Calculated properties

GGA-PBEsol predicts that Pt4Ge (Cmmm) has a net magnetization of 0.00 Bohr magnetons per atom.

r²SCAN predicts that AlSiSbTe (P3m1) has a net magnetization of 0.00 Bohr magnetons per atom.

r2SCAN+rVV10 predicts that NbSeS3 (P-1) has a net magnetization of 0.00 Bohr magnetons per atom.

r²SCAN predicts that K3Lu(AsO4)2 (P-3m1) has a net magnetization of 0.00 Bohr magnetons per atom.